We ran r2SCAN+rVV10 on Tl2SbBi (I-42d) and found that its formation energy from the elements is 0.18 eV atom⁻¹. We ran rVV10 on ScSb3Se2Te4 (R3m) and found that its formation energy from the elements is -0.46 eV atom⁻¹. We ran SevenNet-0 (machine-learned potential) on Na2PtSe2 (Cmc21) and found that its formation energy from the elements is -0.83 eV atom⁻¹. We ran hybrid DFT (HSE06) on intermetallic MgYZnGa (F-43m) and found that its formation energy from the elements is -0.42 eV atom⁻¹.